{"compound": "vacant O site in amorphous InGaZnO4 (270 K/ps quench)", "system": "averaged over samples, E_F at the CBM, relative to ½O2", "method": "DD-PBE0", "remark": "a learned potential made the glass; not checked against measurements", "lowest formation energy plus long-range migration barrier (charge +2) [eV]": 4.46}